r2SCAN meta-GGA gives NaErSe2 (R-3m) (temperature: 600 K) a third-order force as a percentage of the second-order force for classical thermal displacements of 29, a four-phonon share of heat-carrying phonon scattering in per cent of 19 and a tunnelling contribution as a percentage of thermal conductivity of 9.
r²SCAN+rVV10 predicts that CdSn2F6·6H2O (P-1) has a F_vib including zero-point energy at 50 K of 168 meV atom⁻¹, a F_vib including zero-point energy at 100 K of 166 meV atom⁻¹, a F_vib including zero-point energy at 200 K of 155 meV atom⁻¹, a F_vib including zero-point energy at 298 K of 138 meV atom⁻¹, a F_vib including zero-point energy at 600 K of 59 meV atom⁻¹ and a F_vib including zero-point energy at 1000 K of -90 meV atom⁻¹.
r²SCAN with spin–orbit coupling gives ordered In0.75Al0.25Sb (P-43m) (remark: The undoped crystal's own electrons and holes change the coefficient by 10 μV/K or more up to 10¹⁸ per cm³ at 600 K and up to 10¹⁹ at 900 K, and the second set's often at heavier doping and lower temperature too. Those values, of which some even have their sign reversed, hang on the gap, and on giving electrons and holes the same relaxation time. r2SCAN usually makes a gap too narrow. HSE06 gives these bands a gap of 0.60 eV) an intrinsic conductivity normalised by the relaxation time τ at 300 K of 0.00055 ×10¹⁸ per Ω m s, an intrinsic conductivity normalised by the relaxation time τ at 600 K of 0.060 ×10¹⁸ per Ω m s and an intrinsic conductivity normalised by the relaxation time τ at 900 K of 0.34 ×10¹⁸ per Ω m s.
r2SCAN meta-GGA gives Rb2KHgF6 (P-1) a V/N of 19.2 A^3/atom.